Computed values

Task: estimate the PBEsol (partly with r²SCAN force constants) + T-matrix and Boltzmann transport result for the S_O defect in wurtzite BeO (P6_3mc, no. 186) (1e20 neutral defects per cm³ at 300 K, in the relaxation time approximation) (remark: the same calculation in r2SCAN missed its lab check).
Answer: ν at 50% cumulative κL 8.2 THz and phonon mean-free-path threshold below which 50% of heat conduction occurs 64 nm

Task: estimate the HSE06 (partly with r²SCAN force constants) + T-matrix and Boltzmann transport result for the F_Sb defect in zinc-blende GaSb (F-43m, no. 216) (uncharged, F shifted off its lattice site, akin to an interstitial next to a vacancy, 1E20 defects per cm³, temperature 300 K, relaxation-time approx.) (remark: the same calculation in r2SCAN missed its lab check; from a small supercell, whose images affect the defect strongly).
Answer: ν at 50% cumulative κL 0.86 THz and phonon mean-free-path threshold below which 50% of heat conduction occurs 400 nm

Q: What does HSE06 (partly with r²SCAN force constants) + T-matrix and Boltzmann transport give for the S_O defect in corundum (Al2O3) (1e20 neutral defects per cm³ at 300 K, in the relaxation time approximation) (remark: the same calculation in r2SCAN missed its lab check)?
A: The ν at 50% cumulative κL is 4.3 THz and the phonon mean-free-path threshold below which 50% of heat conduction occurs is 61 nm.

Task: estimate the PBEsol (partly with r²SCAN force constants) + T-matrix and Boltzmann transport result for the Be_Zn defect in wurtzite ZnO (P6_3mc, no. 186) (1e20 neutral defects per cm³ at 300 K, in the relaxation time approximation) (remark: the same calculation in r2SCAN missed its lab check).
Answer: ν at 50% cumulative κL 1.9 THz and phonon mean-free-path threshold below which 50% of heat conduction occurs 140 nm

Q: What does PBEsol (partly with r²SCAN force constants) + T-matrix and Boltzmann transport give for the As_Al defect in zinc-blende AlP (F-43m, no. 216) (1e20 neutral defects per cm³ at 300 K, in the relaxation time approximation) (remark: the same calculation in r2SCAN missed its lab check; from a small supercell, whose images affect the defect strongly)?
A: The ν at 50% cumulative κL is 3.1 THz and the phonon mean-free-path threshold below which 50% of heat conduction occurs is 72 nm.

Q: What does HSE06 (partly with r²SCAN force constants) + T-matrix and Boltzmann transport give for the P_As defect in cubic AlAs (1e20 neutral defects per cm³ at 300 K, in the relaxation time approximation) (remark: the same calculation in r2SCAN missed its lab check)?
A: The ν at 50% cumulative κL is 2.0 THz and the phonon mean-free-path threshold below which 50% of heat conduction occurs is 370 nm.

Q: What does PBEsol (partly with r²SCAN force constants) + T-matrix and Boltzmann transport give for the Ga_Al defect in zinc-blende AlSb (1e20 neutral defects per cm³ at 300 K, in the relaxation time approximation) (remark: the same calculation in r2SCAN missed its lab check)?
A: The ν at 50% cumulative κL is 1.2 THz and the phonon mean-free-path threshold below which 50% of heat conduction occurs is 400 nm.

Task: estimate the r²SCAN + T-matrix and Boltzmann transport result for the H_i defect in monoclinic Ga2O3 (BTE-RTA, T = 300 K, q = +1, n_def = 1e20 cm⁻³, carrier-phonon scattering not included) (remark: this method missed its lab check on dopants that give free carriers; the defect's scattering is probably a little low).
Answer: ν at 50% cumulative κL 2.2 THz and phonon mean-free-path threshold below which 50% of heat conduction occurs 86 nm